DFT results

Formula	Space group	System	Functional	Remark	Result
LaPt4Zn6	P-6m2	-	HSE06	-	DOS near E_F (about ±0.4 eV) 0.303 states/eV per atom
AgCo2Cu3	#156	-	PBEsol	-	DOS near E_F (about ±0.4 eV) 0.560 states/eV per atom; near-E_F spin polarization -40.07 %; max. atomic spin moment m_s 1.684 μ_B
CMo4N4Ta	#156	point defect Cr_Mo (site 1 of 4), with 25% chromium	r2SCAN	-	DOS near E_F (about ±0.4 eV) 0.501 states/eV per atom
Au4CaPd2	#139	point defect Zn_Pd, 1 out of 8	r2SCAN	-	DOS near E_F (about ±0.4 eV) 0.288 states/eV per atom
Al4NiSi2Y2	#12	point defect Co_Ni, 1 out of 4	SG4	-	DOS near E_F (about ±0.4 eV) 0.325 states/eV per atom
Al3B2Ru4	#123	neutral point defect Al_B, 36-atom supercell	BEEF-vdW	-	DOS near E_F (about ±0.4 eV) 0.297 states/eV per atom
AlCuMg3PtY3	#143	neutral point defect V_Y, 27-atom supercell	r2SCAN	-	DOS near E_F (about ±0.4 eV) 0.677 states/eV per atom
OY3Zr	#221	neutral point defect V_Zr, 40-atom supercell	PBEsol	-	DOS near E_F (about ±0.4 eV) 1.052 states/eV per atom
Hf6NiTe2	#157	point defect P_Te, 1 out of 6	r2SCAN	-	DOS near E_F (about ±0.4 eV) 0.560 states/eV per atom
Cu3Au-type Ir3Nb	-	-	TASK	-	DOS near E_F (about ±0.4 eV) 0.371 states/eV per atom
rock-salt ZrN	Fm-3m	Lu substituting for Zr, 1 in 27	PBEsol	-	DOS near E_F (about ±0.4 eV) 0.302 states/eV per atom
TaNbSe8	P422	S substituting for Se, 6.25% S	PBEsol	doubtful: the cells may differ in a second way, such as a distortion that only some of them made, so their differences needn't come from the stated change	DOS near E_F (about ±0.4 eV) 0.262 states/eV per atom